Relaxed structures from a DFT study of C at the Σ5 (310)[001] symmetric tilt grain boundary in fcc Au

They can include metastable forms and reference structures, such as a clean host or a free molecule. Learned potentials proposed many of the starting structures, and made any amorphous part.

A slab (Au73), relaxed in r2SCAN with the first 13 atoms held:
73
Lattice="4.1245 6.5214 0 -4.1245 6.5214 0 0 0 36.54" pbc="T T F"
Au -1.081 7.122 14.094
Au 3.123 7.103 14.099
Au 1.027 2.547 14.554
Au 1.032 8.751 14.861
Au -1.549 4.609 15.233
Au -0.486 11.129 15.25
Au 1.041 4.746 16.232
Au -3.088 6.739 16.375
Au -0.86 2.296 16.656
Au -1.196 8.816 16.657
Au 1.034 7.236 17.334
Au -1.137 5.313 17.918
Au 3.206 5.315 17.925
Au -1.03 9.872 6.514
Au -3.128 5.255 7.001
Au 1.079 5.256 6.985
Au -1.021 7.157 7.404
Au 3.103 7.123 7.484
Au 0.926 2.517 7.976
Au 1.159 9.044 7.955
Au -1.013 4.518 8.66
Au -1.042 11.137 8.946
Au -3.024 6.595 9.475
Au 0.98 6.627 9.467
Au -1.027 2.017 10.054
Au -1.02 8.561 10.117
Au 1.072 10.424 10.668
Au 1.002 3.963 10.755
Au -0.977 5.902 11.366
Au 3.014 5.932 11.405
Au -3.107 7.91 11.977
Au 1.026 7.863 12.121
Au -1.064 3.269 12.744
Au -1.004 9.807 12.767
Au -3.094 5.324 13.092
Au 1.008 5.263 13.468
Au 1.034 9.823 18.421
Au 1.034 3.226 18.59
Au -1.045 7.834 19.273
Au 3.112 7.836 19.273
Au -3.089 5.895 19.854
Au 1.033 5.869 19.871
Au -1.05 3.938 20.485
Au -1.008 10.458 20.487
Au 1.033 1.98 21.185
Au 1.033 8.516 21.184
Au -1.024 6.537 21.837
Au 3.09 6.539 21.837
Au 1.033 4.592 22.462
Au 1.031 11.123 22.478
Au -1.035 2.65 23.112
Au -1.025 9.17 23.113
Au -3.092 7.218 23.784
Au 1.032 7.205 23.801
Au -1.028 5.258 24.438
Au 3.09 5.258 24.438
Au 1.031 3.315 25.057
Au 1.031 9.806 25.095
Au -1.001 7.863 25.756
Au 3.063 7.864 25.758
Au -3.094 5.945 26.386
Au 1.031 5.921 26.434
Au -1.091 3.998 27.007
Au -0.973 10.519 27.008
Au 1.032 2.008 27.534
Au 1.029 8.429 27.814
Au -0.916 6.434 28.51
Au 2.977 6.433 28.51
Au 1.03 4.513 29.002
Au 1.03 11.064 29.078
Au -0.991 2.64 29.485
Au -1.073 9.162 29.489
Au -3.094 7.259 29.968

A slab (Au73C), relaxed in r2SCAN with the first 13 atoms held:
74
Lattice="4.1245 6.5214 0 -4.1245 6.5214 0 0 0 36.54" pbc="T T F"
Au -1.081 7.122 14.094
Au 3.123 7.103 14.099
Au 1.027 2.547 14.554
Au 1.032 8.751 14.861
Au -1.549 4.609 15.233
Au -0.486 11.129 15.25
Au 1.041 4.746 16.232
Au -3.088 6.739 16.375
Au -0.86 2.296 16.656
Au -1.196 8.816 16.657
Au 1.034 7.236 17.334
Au -1.137 5.313 17.918
Au 3.206 5.315 17.925
C 1.33 3.798 6.668
Au 0.535 5.586 6.824
Au -2.689 5.359 7.035
Au -0.85 10.374 7.02
Au -1.083 7.626 7.48
Au 0.509 2.341 7.721
Au 3.068 6.588 7.678
Au 1.34 9.057 7.991
Au -0.967 4.492 8.938
Au -3.012 6.605 9.511
Au 0.947 6.608 9.476
Au -1.017 1.909 10.122
Au -1.023 8.655 10.119
Au 1.075 3.948 10.74
Au 1.021 10.41 10.673
Au 3.056 5.819 11.266
Au -0.959 5.903 11.42
Au -3.092 7.906 12
Au 1.063 7.823 12.125
Au -1.074 3.251 12.772
Au -0.994 9.807 12.752
Au -3.105 5.325 13.086
Au 1.025 5.258 13.458
Au 1.035 9.825 18.413
Au 1.035 3.223 18.586
Au -1.045 7.828 19.273
Au 3.114 7.832 19.271
Au -3.088 5.885 19.862
Au 1.033 5.866 19.869
Au -1.045 3.93 20.482
Au -1.01 10.456 20.486
Au 1.04 1.975 21.176
Au 1.032 8.513 21.172
Au 3.094 6.53 21.834
Au -1.023 6.528 21.85
Au 1.023 4.59 22.469
Au 1.049 11.107 22.486
Au -1.024 2.641 23.103
Au -1.029 9.159 23.111
Au -3.084 7.208 23.777
Au 1.033 7.208 23.781
Au 3.101 5.216 24.411
Au -1.025 5.242 24.479
Au 1.02 3.295 25.076
Au 1.056 9.814 25.088
Au 3.099 7.849 25.694
Au -1.024 7.813 25.787
Au -3.081 5.914 26.398
Au 1.03 5.911 26.398
Au -1.027 10.406 27.001
Au -1.024 4.177 27.157
Au 0.97 2.006 27.587
Au 1.106 8.524 27.593
Au 3.099 6.417 28.268
Au 1.274 4.393 29.139
Au 0.803 10.917 29.134
Au -1.024 8.729 29.481
Au -1.025 2.731 29.604
Au -1.024 5.71 29.763
Au -3.257 7.208 30.051
Au 1.21 7.207 30.056

A slab (Au73), relaxed in r2SCAN with the first 13 atoms held:
73
Lattice="4.1245 6.5214 0 -4.1245 6.5214 0 0 0 36.54" pbc="T T F"
Au -1.081 7.122 14.094
Au 3.123 7.103 14.099
Au 1.027 2.547 14.554
Au 1.032 8.751 14.861
Au -1.549 4.609 15.233
Au -0.486 11.129 15.25
Au 1.041 4.746 16.232
Au -3.088 6.739 16.375
Au -0.86 2.296 16.656
Au -1.196 8.816 16.657
Au 1.034 7.236 17.334
Au -1.137 5.313 17.918
Au 3.206 5.315 17.925
Au -2.92 5.266 7.084
Au 0.867 5.275 7.067
Au -1.036 10.293 7.382
Au -1.029 7.313 7.537
Au 3.096 6.793 7.648
Au 0.798 2.443 8.005
Au 1.263 8.978 8.002
Au -1.011 4.474 8.852
Au -3.032 6.561 9.544
Au 0.974 6.596 9.536
Au -1.053 8.746 10
Au -1.042 1.949 10.146
Au 1.021 10.436 10.675
Au 1.026 3.98 10.773
Au 3.05 5.852 11.313
Au -0.975 5.906 11.414
Au -3.06 7.922 11.978
Au 1.018 7.844 12.114
Au -0.995 9.805 12.725
Au -1.082 3.238 12.785
Au -3.105 5.338 13.097
Au 1.026 5.264 13.464
Au 1.033 9.824 18.421
Au 1.036 3.228 18.588
Au -1.046 7.831 19.274
Au 3.114 7.833 19.273
Au -3.088 5.89 19.86
Au 1.033 5.872 19.873
Au -1.045 3.938 20.484
Au -1.011 10.462 20.489
Au 1.038 1.981 21.177
Au 1.031 8.521 21.173
Au 3.093 6.538 21.838
Au -1.025 6.538 21.852
Au 1.022 4.601 22.472
Au 1.046 11.119 22.487
Au -1.025 2.657 23.104
Au -1.032 9.172 23.11
Au -3.085 7.224 23.779
Au 1.03 7.225 23.782
Au 3.097 5.232 24.414
Au -1.028 5.261 24.482
Au 1.017 3.313 25.079
Au 1.054 9.832 25.09
Au 3.096 7.869 25.696
Au -1.028 7.834 25.79
Au -3.085 5.935 26.401
Au 1.028 5.932 26.4
Au -1.03 10.428 27.004
Au -1.028 4.2 27.16
Au 0.967 2.028 27.59
Au 1.101 8.546 27.595
Au 3.095 6.439 28.271
Au 1.27 4.416 29.141
Au 0.798 10.939 29.139
Au -1.028 8.755 29.486
Au -1.029 2.754 29.605
Au -1.028 5.736 29.759
Au -3.261 7.232 30.052
Au 1.206 7.232 30.058

A slab (Au73), relaxed in r2SCAN with the first 13 atoms held:
73
Lattice="4.1245 6.5214 0 -4.1245 6.5214 0 0 0 36.54" pbc="T T F"
Au -1.081 7.122 14.094
Au 3.123 7.103 14.099
Au 1.027 2.547 14.554
Au 1.032 8.751 14.861
Au -1.549 4.609 15.233
Au -0.486 11.129 15.25
Au 1.041 4.746 16.232
Au -3.088 6.739 16.375
Au -0.86 2.296 16.656
Au -1.196 8.816 16.657
Au 1.034 7.236 17.334
Au -1.137 5.313 17.918
Au 3.206 5.315 17.925
Au -2.918 5.261 7.085
Au 0.871 5.268 7.069
Au -1.033 10.286 7.382
Au -1.026 7.306 7.539
Au 3.099 6.788 7.649
Au 0.8 2.438 8.007
Au 1.267 8.972 8.001
Au -1.009 4.47 8.853
Au -3.03 6.557 9.545
Au 0.975 6.593 9.537
Au -1.051 8.744 9.998
Au -1.04 1.946 10.147
Au 1.022 10.433 10.677
Au 1.028 3.978 10.774
Au 3.051 5.848 11.313
Au -0.973 5.903 11.414
Au -3.058 7.921 11.978
Au 1.019 7.842 12.114
Au -0.994 9.804 12.726
Au -1.081 3.237 12.786
Au -3.104 5.337 13.097
Au 1.027 5.263 13.464
Au 1.033 9.824 18.42
Au 1.036 3.227 18.587
Au -1.046 7.831 19.273
Au 3.114 7.833 19.272
Au -3.087 5.89 19.86
Au 1.033 5.871 19.872
Au -1.045 3.937 20.483
Au -1.011 10.461 20.488
Au 1.038 1.98 21.176
Au 1.032 8.521 21.173
Au 3.094 6.537 21.837
Au -1.024 6.537 21.852
Au 1.023 4.6 22.471
Au 1.047 11.118 22.486
Au -1.025 2.655 23.103
Au -1.031 9.171 23.109
Au -3.085 7.222 23.778
Au 1.031 7.224 23.781
Au 3.098 5.231 24.413
Au -1.028 5.259 24.481
Au 1.017 3.311 25.078
Au 1.054 9.83 25.089
Au 3.097 7.866 25.695
Au -1.027 7.831 25.788
Au -3.084 5.932 26.4
Au 1.029 5.929 26.399
Au -1.029 10.425 27.003
Au -1.027 4.197 27.158
Au 0.967 2.025 27.589
Au 1.102 8.544 27.594
Au 3.096 6.436 28.27
Au 1.27 4.413 29.14
Au 0.798 10.936 29.138
Au -1.027 8.752 29.485
Au -1.028 2.751 29.604
Au -1.027 5.732 29.758
Au -3.26 7.229 30.051
Au 1.206 7.229 30.056

A slab (Au74), relaxed in r2SCAN with the first 13 atoms held:
74
Lattice="4.1245 6.5214 0 -4.1245 6.5214 0 0 0 36.54" pbc="T T F"
Au -1.081 7.122 14.094
Au 3.123 7.103 14.099
Au 1.027 2.547 14.554
Au 1.032 8.751 14.861
Au -1.549 4.609 15.233
Au -0.486 11.129 15.25
Au 1.041 4.746 16.232
Au -3.088 6.739 16.375
Au -0.86 2.296 16.656
Au -1.196 8.816 16.657
Au 1.034 7.236 17.334
Au -1.137 5.313 17.918
Au 3.206 5.315 17.925
Au -1.029 9.869 6.516
Au -3.128 5.252 7.006
Au 1.08 5.253 6.987
Au -1.022 7.153 7.408
Au 3.103 7.12 7.49
Au 0.928 2.513 7.982
Au 1.157 9.04 7.961
Au -1.012 4.512 8.659
Au -1.044 11.133 8.949
Au -3.025 6.591 9.479
Au 0.98 6.622 9.469
Au -1.027 2.013 10.057
Au -1.02 8.557 10.117
Au 1.072 10.421 10.668
Au 1.001 3.96 10.756
Au -0.977 5.9 11.368
Au 3.013 5.93 11.407
Au -3.107 7.908 11.979
Au 1.024 7.861 12.123
Au -1.065 3.268 12.745
Au -1.005 9.806 12.767
Au -3.094 5.321 13.091
Au 1.008 5.262 13.467
Au 1.034 9.824 18.42
Au 1.034 3.225 18.586
Au -1.049 7.829 19.271
Au 3.113 7.831 19.271
Au -3.089 5.887 19.861
Au 1.031 5.868 19.871
Au -1.047 3.933 20.482
Au -1.013 10.458 20.485
Au 1.035 1.978 21.176
Au 1.028 8.517 21.172
Au -1.028 6.533 21.849
Au 3.09 6.535 21.835
Au 1.018 4.595 22.469
Au 1.043 11.114 22.484
Au -1.03 2.65 23.102
Au -1.036 9.166 23.107
Au -3.089 7.216 23.778
Au 1.024 7.217 23.781
Au 3.092 5.225 24.409
Au -1.034 5.253 24.477
Au 1.011 3.304 25.076
Au 1.048 9.823 25.087
Au 3.09 7.858 25.692
Au -1.034 7.824 25.786
Au -3.091 5.925 26.399
Au 1.022 5.922 26.398
Au -1.036 10.419 26.999
Au -1.034 4.189 27.152
Au 0.96 2.017 27.585
Au 1.093 8.535 27.59
Au 3.088 6.428 28.268
Au 1.261 4.404 29.136
Au 0.791 10.928 29.134
Au -1.035 8.746 29.481
Au -1.037 2.743 29.598
Au -1.035 5.724 29.753
Au -3.267 7.222 30.047
Au 1.197 7.221 30.052

A slab (Au73C), relaxed in r2SCAN with the first 13 atoms held:
74
Lattice="4.1245 6.5214 0 -4.1245 6.5214 0 0 0 36.54" pbc="T T F"
Au -1.081 7.122 14.094
Au 3.123 7.103 14.099
Au 1.027 2.547 14.554
Au 1.032 8.751 14.861
Au -1.549 4.609 15.233
Au -0.486 11.129 15.25
Au 1.041 4.746 16.232
Au -3.088 6.739 16.375
Au -0.86 2.296 16.656
Au -1.196 8.816 16.657
Au 1.034 7.236 17.334
Au -1.137 5.313 17.918
Au 3.206 5.315 17.925
C 2.729 5.497 6.284
Au -0.925 10.088 6.541
Au 0.803 5.413 6.806
Au 3.326 7.07 7.361
Au -0.99 7.417 7.506
Au 0.932 2.66 8.011
Au 1.187 9.115 8.024
Au -1.105 4.617 8.572
Au -0.938 11.178 9.07
Au -2.977 6.566 9.348
Au 1.001 6.557 9.453
Au -0.981 1.956 9.934
Au -1.001 8.578 10.158
Au 1.18 10.401 10.686
Au 0.998 3.968 10.773
Au -0.99 5.92 11.36
Au 3.002 5.982 11.455
Au -3.12 7.911 11.941
Au 1.018 7.88 12.108
Au -1.051 3.25 12.746
Au -1.003 9.811 12.778
Au -3.094 5.321 13.081
Au 0.989 5.264 13.457
Au 1.035 9.825 18.417
Au 1.036 3.228 18.59
Au -1.044 7.835 19.272
Au 3.116 7.836 19.272
Au -3.086 5.893 19.858
Au 1.035 5.876 19.875
Au -1.043 3.941 20.482
Au -1.009 10.468 20.488
Au 1.042 1.985 21.178
Au 1.035 8.527 21.172
Au -1.022 6.542 21.849
Au 3.098 6.545 21.837
Au 1.025 4.606 22.473
Au 1.052 11.124 22.489
Au -1.021 2.66 23.104
Au -1.026 9.178 23.108
Au -3.079 7.228 23.779
Au 1.034 7.229 23.78
Au 3.103 5.236 24.411
Au -1.023 5.267 24.482
Au 1.021 3.318 25.077
Au 1.06 9.837 25.09
Au 3.102 7.871 25.693
Au -1.021 7.839 25.788
Au -3.079 5.94 26.402
Au 1.034 5.936 26.4
Au -1.023 10.433 27.001
Au -1.022 4.205 27.159
Au 0.971 2.035 27.587
Au 1.11 8.551 27.593
Au 3.1 6.443 28.27
Au 1.277 4.42 29.142
Au 0.805 10.944 29.138
Au -1.02 8.756 29.479
Au -1.022 2.76 29.605
Au -1.02 5.739 29.763
Au -3.254 7.236 30.048
Au 1.213 7.236 30.058

A slab (Au73), relaxed in r2SCAN with the first 13 atoms held:
73
Lattice="4.1245 6.5214 0 -4.1245 6.5214 0 0 0 36.54" pbc="T T F"
Au -1.081 7.122 14.094
Au 3.123 7.103 14.099
Au 1.027 2.547 14.554
Au 1.032 8.751 14.861
Au -1.549 4.609 15.233
Au -0.486 11.129 15.25
Au 1.041 4.746 16.232
Au -3.088 6.739 16.375
Au -0.86 2.296 16.656
Au -1.196 8.816 16.657
Au 1.034 7.236 17.334
Au -1.137 5.313 17.918
Au 3.206 5.315 17.925
Au -1.162 9.738 6.521
Au 1.099 5.228 7.041
Au -0.892 7.189 7.528
Au 2.995 7.188 7.611
Au 1.089 9.189 8.04
Au 0.826 2.569 8.062
Au -1.126 4.598 8.621
Au -0.908 11.168 8.839
Au -3.024 6.573 9.331
Au 0.995 6.582 9.538
Au -1.036 2.072 10.102
Au -1.05 8.583 10.113
Au 1.056 10.46 10.688
Au 1.038 3.982 10.779
Au -0.997 5.92 11.364
Au 3.049 5.934 11.373
Au -3.109 7.91 11.957
Au 1.037 7.861 12.121
Au -1.068 3.279 12.752
Au -0.989 9.797 12.771
Au -3.096 5.341 13.099
Au 1.014 5.263 13.459
Au 1.034 9.825 18.416
Au 1.034 3.222 18.587
Au -1.048 7.83 19.272
Au 3.112 7.832 19.272
Au -3.088 5.887 19.858
Au 1.032 5.869 19.873
Au -1.046 3.934 20.482
Au -1.012 10.459 20.485
Au 1.035 1.978 21.178
Au 1.029 8.519 21.172
Au -1.027 6.534 21.849
Au 3.092 6.538 21.836
Au 1.021 4.598 22.472
Au 1.045 11.117 22.486
Au -1.028 2.654 23.103
Au -1.033 9.17 23.107
Au -3.086 7.221 23.779
Au 1.027 7.221 23.781
Au 3.096 5.23 24.411
Au -1.031 5.259 24.479
Au 1.015 3.309 25.078
Au 1.051 9.829 25.088
Au 3.094 7.864 25.695
Au -1.029 7.831 25.787
Au -3.086 5.932 26.401
Au 1.026 5.928 26.4
Au -1.032 10.426 27.001
Au -1.03 4.196 27.154
Au 0.965 2.025 27.587
Au 1.098 8.543 27.592
Au 3.092 6.435 28.271
Au 1.266 4.412 29.139
Au 0.797 10.936 29.137
Au -1.03 8.753 29.483
Au -1.032 2.751 29.601
Au -1.03 5.731 29.759
Au -3.263 7.229 30.049
Au 1.202 7.23 30.055

A slab (Au74C), relaxed in r2SCAN with the first 13 atoms held:
75
Lattice="4.1245 6.5214 0 -4.1245 6.5214 0 0 0 36.54" pbc="T T F"
Au -1.081 7.122 14.094
Au 3.123 7.103 14.099
Au 1.027 2.547 14.554
Au 1.032 8.751 14.861
Au -1.549 4.609 15.233
Au -0.486 11.129 15.25
Au 1.041 4.746 16.232
Au -3.088 6.739 16.375
Au -0.86 2.296 16.656
Au -1.196 8.816 16.657
Au 1.034 7.236 17.334
Au -1.137 5.313 17.918
Au 3.206 5.315 17.925
Au -1.03 9.866 6.512
Au -3.128 5.25 7.006
Au 1.082 5.251 6.988
Au -1.022 7.151 7.409
Au 3.105 7.12 7.493
Au 0.931 2.513 7.987
Au 1.157 9.04 7.959
Au -1.012 4.513 8.662
Au -1.042 11.13 8.947
Au -3.023 6.589 9.48
Au 0.981 6.622 9.468
Au -1.026 2.013 10.057
Au -1.019 8.556 10.117
Au 1.072 10.421 10.67
Au 1.004 3.961 10.758
Au -0.975 5.901 11.369
Au 3.014 5.93 11.406
Au -3.106 7.908 11.98
Au 1.026 7.862 12.122
Au -1.063 3.267 12.745
Au -1.004 9.806 12.767
Au -3.094 5.321 13.092
Au 1.009 5.261 13.467
Au 1.032 9.82 18.434
Au 1.035 3.225 18.587
Au -1.046 7.831 19.273
Au 3.109 7.834 19.272
Au -3.088 5.9 19.847
Au 1.03 5.867 19.864
Au -1.046 3.938 20.481
Au -1.014 10.462 20.484
Au 1.035 1.981 21.174
Au 1.027 8.524 21.177
Au -1.02 6.537 21.847
Au 3.083 6.536 21.829
Au 1.016 4.595 22.48
Au 1.044 11.122 22.465
Au -1.018 2.64 23.108
Au -1.052 9.169 23.116
Au -3.086 7.202 23.774
Au 1.023 7.225 23.779
Au 3.09 5.245 24.395
Au -1.021 5.253 24.474
Au 1.055 9.81 25.022
Au 0.989 3.267 25.087
Au 3.112 7.845 25.739
Au -1.043 7.809 25.808
Au -3.045 5.862 26.398
Au 1.028 5.955 26.393
Au -1.077 10.404 26.931
Au -0.941 4.151 27.158
Au 1.089 8.701 27.563
Au 1.002 1.988 27.686
Au 3.132 6.311 28.204
Au 1.368 4.251 29.415
Au -1.049 2.838 29.747
Au -1.156 5.623 29.703
C 0.978 8.952 29.675
Au 0.43 10.968 29.742
Au -1.108 8.499 29.753
Au 1.244 6.915 30.046
Au -3.442 7.191 30.148

A slab (Au74C), relaxed in r2SCAN with the first 13 atoms held:
75
Lattice="4.1245 6.5214 0 -4.1245 6.5214 0 0 0 36.54" pbc="T T F"
Au -1.081 7.122 14.094
Au 3.123 7.103 14.099
Au 1.027 2.547 14.554
Au 1.032 8.751 14.861
Au -1.549 4.609 15.233
Au -0.486 11.129 15.25
Au 1.041 4.746 16.232
Au -3.088 6.739 16.375
Au -0.86 2.296 16.656
Au -1.196 8.816 16.657
Au 1.034 7.236 17.334
Au -1.137 5.313 17.918
Au 3.206 5.315 17.925
Au -1.119 10.274 6.635
Au 0.557 5.096 6.804
Au -2.822 5.329 6.914
Au 3.012 6.661 6.961
Au 1.444 9.105 6.986
Au 0.51 2.372 7.092
Au -1.144 7.571 7.103
C 0.92 7.104 7.264
Au -1.112 4.117 8.713
Au -0.978 11.346 9.104
Au -3.118 6.943 9.165
Au 0.972 6.87 9.364
Au -1.098 8.676 10.009
Au -1.05 1.905 10.313
Au 0.927 3.989 10.72
Au 1.042 10.333 10.704
Au -1.12 5.887 11.036
Au 2.93 5.918 11.544
Au -3.008 7.875 11.962
Au 0.857 7.765 12.128
Au -1.091 3.263 12.792
Au -1.022 9.833 12.753
Au -3.063 5.33 13.072
Au 0.932 5.234 13.477
Au 1.036 9.828 18.412
Au 1.035 3.229 18.582
Au -1.043 7.834 19.27
Au 3.111 7.836 19.271
Au -3.087 5.892 19.861
Au 1.033 5.87 19.868
Au -1.046 3.936 20.481
Au -1.009 10.461 20.484
Au 1.039 1.983 21.17
Au 1.03 8.521 21.175
Au -1.023 6.537 21.847
Au 3.093 6.537 21.834
Au 1.022 4.598 22.467
Au 1.048 11.116 22.483
Au -1.023 2.651 23.101
Au -1.032 9.168 23.108
Au -3.085 7.219 23.773
Au 1.031 7.219 23.782
Au 3.098 5.226 24.407
Au -1.027 5.255 24.476
Au 1.016 3.308 25.075
Au 1.055 9.826 25.084
Au 3.098 7.861 25.689
Au -1.028 7.825 25.785
Au -3.085 5.927 26.394
Au 1.029 5.924 26.398
Au -1.029 10.42 26.996
Au -1.027 4.192 27.153
Au 0.967 2.017 27.585
Au 1.104 8.536 27.588
Au 3.099 6.431 28.267
Au 1.269 4.407 29.131
Au 0.803 10.931 29.127
Au -1.026 8.742 29.47
Au -1.027 2.747 29.598
Au -1.026 5.732 29.748
Au -3.261 7.225 30.053
Au 1.211 7.224 30.054
